Co2MnTe6 [C2/m]
functional: r2SCAN+rVV10
average volume per atom: 24.5 Å3/atom